First-principles data

An O vacancy complexed with a Zr-on-Hf substitution in baddeleyite-type HfO2 (4-fold Hf-coordinated O site, mean distance 2.20 Å, total magnetic moment 1 μB for q = -1 and 0 μB for q = -2) was studied in DD-r2SCAN (remark: the spin is unsure; such values missed their lab check), where its optical ionization energy (vertical) for electron detrapping from charge -2 equals 1.16 eV.